DFT results

| Crystal | Space group | System | expt. | Theory | B_0 [GPa] |
|---|---|---|---|---|---|
| Sc5PBi4 | Immm | - | - | PET-OMat-S (machine-learned potential) | 63 |
| FeIr3Ta2 | Cmmm, No. 65 | - | - | r2SCAN | 312 |
| Hf4Si2GeZn | P-6m2 | - | - | PET-MAD-S 1.6 (machine-learned potential) | 108 |
| SbSc | P213, No. 198 | - | SbSc (Fm-3m): bulk modulus = 58 GPa | PBEsol | 76 |
| Cl6Na2Pd | R-3, No. 148 | - | - | r2SCAN+D3(BJ) | 21 |
| BaLaO5Ti2 | P4/mmm, No. 123 | - | - | r2SCAN | 161 |
| Br5ClCs2Ti | I4mm, No. 107 | - | - | PET-OMat-S (machine-learned potential) | 8 |
| Al4MnRh2 | P4/mmm, No. 123 | constrained to the MnRh2Cd4 lattice | - | r2SCAN | 43 |
| Ba4Ge | I4/m, No. 87 | - | - | r2SCAN | 12 |
| Co2Fe9Mn | P4/mmm, No. 123 | - | - | PBEsol | 223 |
| Fe4TaV | F-43m, No. 216 | - | - | SevenNet-0 (machine-learned potential) | 156 |
| BeCd3Se2Te2 | Pmm2, No. 25 | - | - | PET-MAD-S 1.6 (machine-learned potential) | 47 |
| PtTa4Ti5 | P4/mmm, No. 123 | - | - | EAM (force field) | 156 |
| SrTiH4 | R-3m | - | - | PET-MAD-S 1.6 (machine-learned potential) | 66 |
| YScCTe | P63mc | - | - | PBEsol | 100 |
| O8Ta2TiW | Cm, No. 8 | - | - | PET-OMat-S (machine-learned potential) | 158 |